DFT results

formula  symmetry  system  method  lowest optical phonon frequency at Γ (imaginary shown as negative) [cm^-1]
Li2TlPBr6  R-3  -  r2SCAN meta-GGA  28.28
TiTa3Si2  Fmm2  biaxial ε_∥ = +1%, (001) plane  HSE06 hybrid DFT  111.1
AgCd2InS4  I-42m  -  PET-OMat-S (machine-learned potential)  41.75
Ru2NiAl3  P-3m1  -  r2SCAN meta-GGA  196.3